Simulation summary

At the r²SCAN molecular dynamics level, the recoil ejection of HfBr2 from the surface of reconstruction of clean monoclinic HfO2(001) in which 2 Br were then put in place of O at 2.8 per nm² (11.77 eV recoil along the outward surface normal applied to HfBr2 as a unit, bridging ligands included, 3 Hf-O and 2 Br-Hf surface bonds, Hf 2.47 Å beneath the topmost atom, 1.06 nm² supercell, T = 0 K, single MD trajectory) (remark: may be off, as the trajectory didn't conserve energy well) shows a potential energy change ΔV at 20.04 fs along the trajectory of 1.36 eV, a potential energy change ΔV at 44.04 fs along the trajectory of 3.76 eV, a potential energy change ΔV at 71.04 fs along the trajectory of 5.33 eV, a potential energy change ΔV at 104.04 fs along the trajectory of 6.47 eV, a potential energy change ΔV at 146.04 fs along the trajectory of 7.73 eV and a potential energy change ΔV at 203.04 fs along the trajectory of 7.84 eV.
According to r²SCAN on r²SCAN+rVV10 geometries, the reaction Si-O + CH3OH → Si-OCH3 + H-O of one molecule with one Si-O bond in HfSiO4 glass (single site picked for low TS energy, d(Si–O) = 1.6 Å, attacked Si coordination 4 O, leaving O coordination 1 Si + 1 Hf, ∠Si–O–Hf = 151°) (remark: barely checked against measurements; a learned potential made the glass; other bonds change too; probably about 0.2 eV too low, to judge by coupled cluster on molecules; the search is unsure in glasses with a metal; includes the molecule's move from another atom, where it may react more easily; the attacked bond doesn't fully break) has a transition-state energy above the molecule's lowest state beside the bond of 1.42 eV.
At the r2SCAN level, a Ga atom (neighbours O at 1.82, 1.85 and 1.86 Å; H at 1.65 Å; nearest metal Zn at 3.03 Å; 1.65 Å from the defect) at an O vacancy holding one H (charge +1; as H on metal; the missing O was bonded to 2 Ga and 1 Zn; nearest metals Zn at 1.9 Å, Ga at 2.0 Å, Ga at 3.1 Å, Zn at 3.3 Å and Zn at 3.5 Å) in amorphous GaZnO_x (Ga/Zn = 1/1) (remark: not checked against measurements; a learned potential made the glass; without the cell's charged background, about 0.2 eV higher per unit of positive charge; with the core hole its sign may differ) shows an initial-state Ga 1s core-level shift (CLS) from the mean Ga binding energy in the defect-free film of 0.32 eV and a Ga 1s binding energy shift in the initial-state approximation, relative to the same atom without the defect of 0.26 eV.
At the transition-state theory on RPBE with r²SCAN+rVV10's prefactor level, a single Sb adatom at an A step (with a square microfacet) of Re(0001) (remark: the same calculation in r2SCAN+rVV10 missed its lab check on barriers; only a scale, as the barrier is under 3 kT) shows a rate constant k(25 °C) per path for terrace hops of 8.4e+10 s⁻¹, a rate constant k(100 °C) per path for terrace hops of 1.5e+11 s⁻¹, a rate constant k(250 °C) per path for terrace hops of 2.7e+11 s⁻¹ and a rate constant k(400 °C) per path for terrace hops of 3.8e+11 s⁻¹.
According to DD-r²SCAN, the (Al_Si + Ge_Si) complex in low quartz (SiO2) (total magnetic moment 2 μB for q = +1 and 1 μB for q = 0, metastable configuration at q = +1) (remark: the pair isn't bound at some charges) has a generalized coordinate change ΔQ, charge states +1/0 of 2.44 amu^½ Å and a maximum ionic displacement between the +1 and 0 charge states of 0.18 angstrom.
At the rev-vdW-DF2 level, As in place of one Zr atom 4.6 Å below the Si-terminated ZrSi2(021) surface (axes c < a < b) (remark: metastable, as a structure with a displaced host atom lies lower) shows an As height above the topmost atoms of the clean surface of -4.04 angstrom, a Δr(As) relative to the lattice site of 0.76 angstrom, a shortest d(As–Si) of 2.50 angstrom, an As Bader charge of -0.41 e and a maximum atomic displacement d_max in the host of 0.37 angstrom.
At the DD-r²SCAN + one-dimensional multiphonon theory with HSE06 coupling level, a substitutional Zn impurity at the B site in boron nitride (BN) (#216) (total magnetic moment 1 μB for q = 0 and 0 μB for q = -1) (remark: from an extrapolated curve; such values missed their lab check badly, and real capture can be far faster) shows a hole capture cross-section σp at 300 K via direct multiphonon emission, defect charge q = -1 before capture of 4.3e-15 cm².
At the r2SCAN level, La-doped antipolar Pbca HfO2 (La on 12.5% of cation sites, compensating vacancies on 3.12% of O sites) with the dopants filling adjacent cation planes normal to the polar-phase c axis one after another (Hf28La4O62 supercell, cell shape and volume relaxed to zero stress) (remark: not checked against measurements; the polar phase is strongly distorted) shows a ΔE relative to the polar Pca2_1 phase of -15.3 meV per formula unit.